Within r2SCAN, an O atom (bonded to 2 Ga and 1 Zn; 2.62 Å from the defect) at interstitial H (charge -1; as H on metal; nearest metals Ga at 1.7 Å, Ga at 2.0 Å, Zn at 2.9 Å, Ga at 2.9 Å and Ga at 3.4 Å) in low-density a-InGaZnO<sub>4</sub> model with ρ = 5.53 g·cm⁻³ (remark: not checked against measurements; a learned potential made the glass; usually not the lowest form at this charge; includes a lasting rearrangement of the glass; without the cell's charged background, about 0.2 eV higher per unit of positive charge; with the core hole its sign may differ) is found to have an initial-state O 1s binding-energy shift (relative to its element's mean in the defect-free film) of 0.04 eV and an initial-state O 1s binding-energy shift (relative to the same atom without the defect) of -0.33 eV.

Within r2SCAN, an O atom (bonded to 4 In; 3.83 Å from the defect) at interstitial H (charge +1; as a hydroxyl; nearest metals Zn at 2.4 Å, Zn at 2.6 Å, In at 2.6 Å, In at 2.8 Å and In at 3.0 Å) in amorphous indium-zinc oxide (1:1 In:Zn) (remark: not checked against measurements; a learned potential made the glass; without the cell's charged background, about 0.2 eV higher per unit of positive charge; with the core hole its sign may differ) is found to have an initial-state O 1s binding-energy shift (relative to its element's mean in the defect-free film) of -0.17 eV and an initial-state O 1s binding-energy shift (relative to the same atom without the defect) of 0.36 eV.

Within r2SCAN, an O atom (bonded to 1 In, 2 Ga and 1 Zn; 3.05 Å from the defect) at an O vacancy (charge 0; the missing O was bonded to 2 In and 2 Ga; nearest metals Ga at 1.5 Å, Ga at 1.9 Å, In at 2.4 Å, In at 2.5 Å and Zn at 3.5 Å) in amorphous In-Ga-Zn-O (In:Ga:Zn = 4:2:3) (remark: not checked against measurements; a learned potential made the glass; it may ionize in a larger cell; with the core hole its sign may differ) is found to have an initial-state O 1s binding-energy shift (relative to its element's mean in the defect-free film) of 0.29 eV and an initial-state O 1s binding-energy shift (relative to the same atom without the defect) of -0.14 eV.

Within r2SCAN, an O atom (bonded to 3 In and 1 Zn; 3.91 Å from the defect) at interstitial H (charge -1; as H on metal; nearest metals Zn at 1.7 Å, In at 1.8 Å, Zn at 3.0 Å, In at 3.2 Å and In at 3.3 Å) in amorphous indium-zinc oxide (2:1 In:Zn) (remark: not checked against measurements; a learned potential made the glass; usually not the lowest form at this charge; without the cell's charged background, about 0.2 eV higher per unit of positive charge; with the core hole its sign may differ) is found to have an initial-state O 1s binding-energy shift (relative to its element's mean in the defect-free film) of 0.69 eV and an initial-state O 1s binding-energy shift (relative to the same atom without the defect) of 0.14 eV.

Within r2SCAN, an O atom (bonded to 1 In and 2 Ga; 3.32 Å from the defect) at interstitial H (charge -1; as a hydroxyl; nearest metals In at 2.6 Å, In at 2.8 Å, Ga at 2.9 Å, Ga at 3.0 Å and Ga at 3.4 Å) in amorphous In-Ga oxide (In:Ga = 1:2) (remark: not checked against measurements; a learned potential made the glass; metals trap two of the electrons, and in HSE06 such forms are almost never as stable as charge +1; without the cell's charged background, about 0.2 eV higher per unit of positive charge; with the core hole its sign may differ) is found to have an initial-state O 1s binding-energy shift (relative to its element's mean in the defect-free film) of 0.34 eV and an initial-state O 1s binding-energy shift (relative to the same atom without the defect) of 0.14 eV.

An O atom (bonded to 1 In, 1 Ga and 2 Zn; to 1 Ga and 2 Zn without the defect; 3.09 Å from the defect) at an O vacancy holding one H (charge +1; as H on metal; the missing O was bonded to 1 In and 2 Zn; nearest metals Zn at 1.8 Å, In at 2.0 Å, Zn at 2.8 Å, Zn at 2.9 Å and Zn at 3.0 Å) in amorphous In-Ga-Zn oxide (In:Ga:Zn = 1:1:2) was studied in r2SCAN (remark: not checked against measurements; a learned potential made the glass; without the cell's charged background, about 0.2 eV higher per unit of positive charge; with the core hole its sign may differ), where its initial-state O 1s binding-energy shift (relative to its element's mean in the defect-free film) equals 0.30 eV and its initial-state O 1s binding-energy shift (relative to the same atom without the defect) equals 0.33 eV.

Within r2SCAN, an O atom (bonded to 3 Ga; 3.01 Å from the defect) (the higher in shift of 2 such) at an O vacancy holding two H (charge 0; as two H on metals; the missing O was bonded to 3 Ga; nearest metals Ga at 1.8 Å, Ga at 1.8 Å, Ga at 2.5 Å, Ga at 3.1 Å and Ga at 3.5 Å) in Ga<sub>2</sub>O<sub>3</sub> in the amorphous phase (remark: not checked against measurements; a learned potential made the glass; with the core hole its sign may differ) is found to have an initial-state O 1s binding-energy shift (relative to its element's mean in the defect-free film) of 0.85 eV and an initial-state O 1s binding-energy shift (relative to the same atom without the defect) of 0.10 eV.

An O atom (bonded to 3 In; 3.31 Å from the defect) at interstitial H (charge +1; as a hydroxyl; nearest metals Ga at 2.4 Å, In at 2.7 Å, Ga at 2.8 Å, In at 2.9 Å and In at 3.1 Å) in amorphous indium-gallium oxide (1:1 In:Ga) was studied in r2SCAN (remark: not checked against measurements; a learned potential made the glass; includes a lasting rearrangement of the glass; without the cell's charged background, about 0.2 eV higher per unit of positive charge; with the core hole its sign may differ), where its initial-state O 1s binding-energy shift (relative to its element's mean in the defect-free film) equals -0.23 eV and its initial-state O 1s binding-energy shift (relative to the same atom without the defect) equals 0.03 eV.